At the PBE level, the niobium tantalum titanium oxide NbTaTi2O8 (C2/m) (remark: doubtful: it includes the strain energy of another functional's geometry) shows a formation energy from the elements of -2.82 eV per atom.
According to MACE-MPA-0+D3(BJ) (machine-learned potential), a sheet of 2H-SnS2 (P-3m1) (4 layers) has an energy of cleavage of 0.35 J/m2.
According to PET-OMAD-S (machine-learned potential), Hf4CN3 (Pm-3m) has an elastic-constant Debye temperature TD of 512.4 K.
At the PBE level, TiCoGe (P-62m) shows an average DOS within approximately ±0.4 eV of the Fermi level of 0.799 states/eV per atom, a spin polarisation near the Fermi level of 4.77 % and a maximum site-projected spin moment of 0.241 μB.
According to PBE0@PBE, a free-standing 2D crystal of Sb2Se3 (Pnma) (layer count 2) has a calculated energy band gap of 1.83 eV. When bulk Sb2Se3 (Pnma) is measured, the band gap is 1.18 eV (298 K).
According to vdW-DF-cx, a neutral missing Al atom in zinc-blende AlP (F-43m) (cell size N_atoms = 32) (remark: doubtful: the moment doesn't fit the electron count, so bands are partly filled on this k-mesh) has a cell spin magnetic moment of 1.888 μB and a maximum site-projected spin moment of 0.339 μB.
At the LAK level, a neutral missing Si atom (next to 1 Ir, 3 Ru and 6 Si) in ruthenium iridium silicide RuIr2Si6 (P-3m1) (cell size N_atoms = 36) shows an average DOS within approximately ±0.4 eV of the Fermi level of 0.388 states/eV per atom.
At the r2SCAN level, the indium gallium aluminum phosphide In3GaAl2P6 (P1) (remark: doubtful) shows a CBM effective mass of 0.35 m_e.